Computed values

When WCl5 adsorbed on a full inhibitor layer of acetic acid (bound by AcOH + OH* → C2H3O2* + H2O; 5.4 per nm²) on a-Al2O3 slab with 7.2 surface OH per nm² (1.11 nm² of surface per supercell) is calculated with r2SCAN+rVV10 (remark: one patch of a glass that a learned potential made; the reference layer relaxed to a lower form; the slab has a lower form), the closest W···O contact, W of the molecule to O of an inhibitor is 2.05 Å, the precursor W height relative to the top of the undisturbed layer (highest heavy atom) is 0.7 Å and the total Bader charge of the adsorbed molecule is -0.14 e.